- Rh2Cu5 [C2/c], (110) surface, 8.3 Å film: PBEsol average DOS within approximately ±0.2 eV of the Fermi level 1.152 states/eV per atom
- CrMnNb2 [Fm-3m], neutral niobium-on-chromium antisite (Nb_Cr), 32-site supercell, all Δμ = 0 relative to the elemental phases: PBEsol defect formation energy 0.50 eV
- CsF6HgNa (11-20) [P312], slab thickness = 8.9 Å: vdW-DF3-opt2 (remark: doubtful: it includes the strain energy of another functional's geometry) surface energy γ 0.27 J m⁻²
- AuInNiSn [C2/m]: PBEsol average DOS within approximately ±0.2 eV of the Fermi level 0.474 states/eV per atom, G_H 35.45 GPa, VRH Young's modulus 95.92 GPa, Poisson's ratio (Hill) 0.353, polycrystalline longitudinal sound velocity 3.843 km s⁻¹, speed of sound (shear waves, polycrystal) 1.832 km s⁻¹
- LaNiRhSi2 (1 0 0) [P4/nmm], slab thickness = 8.2 Å: HSE06 calculated band gap 0.00 eV
- CuPt6Sb [Fm-3m], substitutional bismuth on the antimony site (Bi_Sb), substituted fraction x = 1/4: HSE06 substitution energy 0.95 eV
- La2Pd6Zn (0001) [P-3m1], slab thickness = 11.7 Å: HSE06 (remark: doubtful) work function φ 4.39 eV
- NiPtTa4 (1 0 1) [P4/mcc], slab thickness = 5.9 Å: HSE06 calculated band gap 0.00 eV